When a vacancy of O next to interstitial H in MgO (Fm-3m) (charge +1, Oh symmetry) is calculated with PBEsol at r²SCAN's lattice (remark: the H fills the vacancy), the average distance between the defect H atom and 6 neighboring Mg atoms is 2.197 angstrom.
When an O atom (bonded to 2 In and 1 Ga; 3.58 Å from the defect) at interstitial H (charge -1; as a hydroxyl; nearest metals Ga at 2.4 Å, In at 2.4 Å, Ga at 2.4 Å, In at 2.7 Å and Ga at 2.7 Å) in amorphous In-Ga oxide (In:Ga = 2:1) is calculated with DFT (r2SCAN) (remark: not checked against measurements; a learned potential made the glass; the structure isn't a minimum in HSE06; metals trap two of the electrons, and in HSE06 such forms are almost never as stable as charge +1; without the cell's charged background, about 0.2 eV higher per unit of positive charge; with the core hole its sign may differ), the initial-state chemical shift of the O 1s binding energy from its mean in the defect-free film is -0.34 eV and the initial-state oxygen 1s core-electron binding energy minus that of the same atom without the defect is -0.85 eV.
When a surface Si atom (bonded to H and 2 Si, and to O of the adsorbate; 0.1 Å above the adsorbate-free surface's top heavy atom) beside reacted SO2 (inserted into a surface Si-Si bond) on (2×1)-reconstructed Si(100) surface with each dimer atom capped by one H (adsorption density 0.85 nm⁻²) is calculated with r²SCAN ΔSCF on r²SCAN+rVV10 geometries (remark: its lab check passed, but had no case like this; other products may be lower), the Si 2p3/2 binding energy (referenced to the vacuum level of the adsorbate-free surface, calibrated to one measured line) is 105.05 eV, the XPS chemical shift of Si 2p3/2 from the substrate component is 1.20 eV, the Si 2p3/2 initial-state shift vs. the substrate line is 0.61 eV and the final-state (screening) contribution to the Si 2p3/2 binding energy shift from the substrate line is 0.59 eV.
When the reaction ScCl* + H* → Sc* + HCl* on Sc/Si-terminated ScSi(010) (axes c < a < b) is calculated with harmonic transition-state theory on r²SCAN+rVV10//rev-vdW-DF2 (remark: the same calculation in rev-vdW-DF2 missed its lab check on barriers; the program warned about an electronic state; freeing the products takes more than this barrier; probably too high; only an estimate, as no saddle converged; a reactant or product has no intact minimum), the log10(k$_f$/s⁻¹) at 200 °C, per site at unit coverages is -20.0, the log10(k$_f$/s⁻¹) at 300 °C, per site at unit coverages is -13.9 and the log10(k$_f$/s⁻¹) at 400 °C, per site at unit coverages is -9.7.